First-principles data

Na2PrErSe4 (space group P2/m) / r²SCAN+rVV10 / electron mass (along b) 0.42 m_e / electron mass (at 3° from the normal to the bc plane) 0.49 m_e / electron mass (at 3° from c) 0.75 m_e
C34H18O2 (space group C2) / r²SCAN+rVV10 / field gradient Vzz (O) -17.5 ×10²¹ V/m² / field gradient's asymmetry (O) 0.26 / quadrupole coupling size (O) 10.8 MHz / highest NQR line (O) 3.21 MHz